Simulation summary

[r2SCAN+rVV10] Rb5AuO2Se in P4/mmm: 4p orbital population per Rb atom (occupied states) = 6.0, occupied Rb 4p band center relative to the valence band maximum = -11.38 eV, 5d orbital population per Au atom (occupied states) = 9.4, occupied Au 5d band center relative to the valence band maximum = -3.51 eV, 2p orbital population per O atom (occupied states) = 5.3, occupied O 2p band center relative to the valence band maximum = -1.91 eV
[r2SCAN] YSc2HfAs4 in P2/m: 4p orbital population per As atom (occupied states) = 4.0, As 4p-band center vs. E_F (occupied states) = -3.34 eV
[r2SCAN+rVV10] C22H20N4O6 in P-1, no. 2: 2p orbital population per C atom (occupied states) = 2.7, occupied C 2p band center relative to the valence band maximum = -4.83 eV, 1s orbital population per H atom (occupied states) = 0.6, occupied H 1s band center relative to the valence band maximum = -5.60 eV, 2p orbital population per O atom (occupied states) = 4.7, occupied O 2p band center relative to the valence band maximum = -3.05 eV
[r2SCAN+rVV10] CsCdCmTe3 in Cmcm, no. 63: 5p orbital population per Cs atom (occupied states) = 6.0, occupied Cs 5p band center relative to the valence band maximum = -8.41 eV, 4d orbital population per Cd atom (occupied states) = 10, occupied Cd 4d band center relative to the valence band maximum = -8.47 eV, occupation number n_6d per Cm atom = 2.0, occupation number n_5f per Cm atom = 7.2
[r2SCAN] NiZr2SiP in P6_3/mmc, no. 194: 3p orbital population per P atom (occupied states) = 3.8, P 3p-band center vs. E_F (occupied states) = -3.63 eV
[r2SCAN] Zn4KSbO7 in P6_3mc, no. 186: 5p orbital population per Sb atom (occupied states) = 1.0, occupied Sb 5p band center relative to the valence band maximum = -4.88 eV, 2p orbital population per O atom (occupied states) = 5.3, occupied O 2p band center relative to the valence band maximum = -2.60 eV
[r2SCAN] Sn4Ti6Hf in R-3m, no. 166: 5d orbital population per Hf atom (occupied states) = 3.1, Hf 5d-band center vs. E_F (occupied states) = -1.90 eV, 3d orbital population per Ti atom (occupied states) = 2.9, Ti 3d-band center vs. E_F (occupied states) = -1.50 eV, 5s orbital population per Sn atom (occupied states) = 1.4, Sn 5s-band center vs. E_F (occupied states) = -8.06 eV
[r2SCAN] AgCuCa2 in P2_1/m, no. 11: 3d orbital population per Cu atom (occupied states) = 9.9, Cu 3d-band center vs. E_F (occupied states) = -2.83 eV, 4d orbital population per Ag atom (occupied states) = 9.9, Ag 4d-band center vs. E_F (occupied states) = -5.32 eV
[r2SCAN+rVV10] KEuCu2Te4 in P4mm: 3p orbital population per K atom (occupied states) = 6.0, K 3p-band center vs. E_F (occupied states) = -14.56 eV, 5d orbital population per Eu atom (occupied states) = 1.8, 4f orbital population per Eu atom (occupied states) = 6.8, Eu 4f-band center vs. E_F (occupied states) = -0.30 eV, 3d orbital population per Cu atom (occupied states) = 9.8
[r2SCAN] Ga6Mg2Sr in Immm, no. 71: 4s orbital population per Ga atom (occupied states) = 1.2, Ga 4s-band center vs. E_F (occupied states) = -6.63 eV, 4p orbital population per Ga atom (occupied states) = 2.6, Ga 4p-band center vs. E_F (occupied states) = -2.93 eV
[r2SCAN+rVV10] SnBa2Rb4P4 in Cc, no. 9: 5p orbital population per Sn atom (occupied states) = 2.4, 3p orbital population per P atom (occupied states) = 4.6, occupied P 3p band center relative to the valence band maximum = -0.99 eV
[r2SCAN+rVV10] AcTlCl4 in Pnma, no. 62: 6s orbital population per Tl atom (occupied states) = 1.9, occupied Tl 6s band center relative to the valence band maximum = -2.84 eV, 6p orbital population per Tl atom (occupied states) = 0.7, 6d orbital population per Ac atom (occupied states) = 1.6, 5f orbital population per Ac atom (occupied states) = 0.4, occupied Ac 5f band center relative to the valence band maximum = -2.40 eV
[r2SCAN] GaPt4Sr2Ge3 in P-4m2, no. 115: 4s orbital population per Ge atom (occupied states) = 1.5, Ge 4s-band center vs. E_F (occupied states) = -9.06 eV, 4p orbital population per Ge atom (occupied states) = 3.0, Ge 4p-band center vs. E_F (occupied states) = -3.70 eV
[r2SCAN+rVV10] SnGe2F6 in C2/c: 5s orbital population per Sn atom (occupied states) = 1.8, occupied Sn 5s band center relative to the valence band maximum = -3.46 eV, 5p orbital population per Sn atom (occupied states) = 0.8, occupied Sn 5p band center relative to the valence band maximum = -4.12 eV, 4s orbital population per Ge atom (occupied states) = 1.6, occupied Ge 4s band center relative to the valence band maximum = -3.97 eV
[r2SCAN] ScNbRuRh in F-43m: 3d orbital population per Sc atom (occupied states) = 1.8, Sc 3d-band center vs. E_F (occupied states) = -3.06 eV, 4d orbital population per Nb atom (occupied states) = 4.1, Nb 4d-band center vs. E_F (occupied states) = -3.24 eV, 4d orbital population per Ru atom (occupied states) = 7.4, Ru 4d-band center vs. E_F (occupied states) = -3.02 eV
[r2SCAN] InY2N in P6_3/mmc, no. 194: 4d orbital population per Y atom (occupied states) = 1.7, Y 4d-band center vs. E_F (occupied states) = -2.29 eV, 5s orbital population per In atom (occupied states) = 1.2, In 5s-band center vs. E_F (occupied states) = -4.96 eV, 5p orbital population per In atom (occupied states) = 2.2, In 5p-band center vs. E_F (occupied states) = -1.62 eV
[r2SCAN] TiTaVIr in F-43m: 3d orbital population per Ti atom (occupied states) = 2.9, Ti 3d-band center vs. E_F (occupied states) = -2.07 eV, 5d orbital population per Ta atom (occupied states) = 4.0, Ta 5d-band center vs. E_F (occupied states) = -2.76 eV, 3d orbital population per V atom (occupied states) = 4.0, V 3d-band center vs. E_F (occupied states) = -1.39 eV
[r2SCAN+rVV10] C18H28CoN14O2S2 in P-1, no. 2: 3d orbital population per Co atom (occupied states) = 7.2, occupied Co 3d band center relative to the valence band maximum = -1.91 eV, 2p orbital population per C atom (occupied states) = 2.6, occupied C 2p band center relative to the valence band maximum = -6.19 eV, 2p orbital population per O atom (occupied states) = 5.0, occupied O 2p band center relative to the valence band maximum = -4.74 eV
[r2SCAN] CaIrZnGe in R3m: 4p orbital population per Ge atom (occupied states) = 3.4, Ge 4p-band center vs. E_F (occupied states) = -3.53 eV
[r2SCAN] GaCu3Ba4 in Pmm2, no. 25: 5p orbital population per Ba atom (occupied states) = 6.0, Ba 5p-band center vs. E_F (occupied states) = -14.27 eV, 3d orbital population per Cu atom (occupied states) = 9.8, Cu 3d-band center vs. E_F (occupied states) = -2.81 eV, 4s orbital population per Ga atom (occupied states) = 1.6, Ga 4s-band center vs. E_F (occupied states) = -5.77 eV
[r2SCAN+rVV10] HfBa2Se3S in Immm, no. 71: 5p orbital population per Ba atom (occupied states) = 6.0, occupied Ba 5p band center relative to the valence band maximum = -12.50 eV, 5d orbital population per Hf atom (occupied states) = 2.8, 4p orbital population per Se atom (occupied states) = 5.1, occupied Se 4p band center relative to the valence band maximum = -1.62 eV, 3p orbital population per S atom (occupied states) = 4.9
[r2SCAN] AlPt4Si3 in Pm, no. 6: 5d orbital population per Pt atom (occupied states) = 9.0, Pt 5d-band center vs. E_F (occupied states) = -4.79 eV, 3p orbital population per Al atom (occupied states) = 2.2, Al 3p-band center vs. E_F (occupied states) = -4.79 eV, 3p orbital population per Si atom (occupied states) = 2.7, Si 3p-band center vs. E_F (occupied states) = -5.01 eV
[r2SCAN+U] CuCaTeO5 in C2/c, no. 15: 3d orbital population per Cu atom (occupied states) = 9.2, occupied Cu 3d band center relative to the valence band maximum = -3.25 eV, 5s orbital population per Te atom (occupied states) = 0.7, occupied Te 5s band center relative to the valence band maximum = -9.75 eV, 5p orbital population per Te atom (occupied states) = 1.2, occupied Te 5p band center relative to the valence band maximum = -5.65 eV
[r2SCAN] KW2O9As in P2_12_12_1, no. 19: 3p orbital population per K atom (occupied states) = 6.0, occupied K 3p band center relative to the valence band maximum = -10.64 eV, 5d orbital population per W atom (occupied states) = 3.1, occupied W 5d band center relative to the valence band maximum = -4.10 eV, 4s orbital population per As atom (occupied states) = 0.5, occupied As 4s band center relative to the valence band maximum = -8.74 eV